DFT results

intermetallic Pt4Ni5 [I4/mmm], +0.8% biaxial strain in the (001) plane; r²SCAN; electronic DOS in a window of about ±0.2 eV centered on the Fermi energy: 1.191 states/eV per atom; spin polarisation of the electronic states near the Fermi level: -70.23 %; maximum site-projected spin moment: 0.927 μB
HfZrNiCo [F-43m]; WC; electronic DOS in a window of about ±0.2 eV centered on the Fermi energy: 1.020 states/eV per atom; ⟨vF⟩: 3.602 10⁵ m/s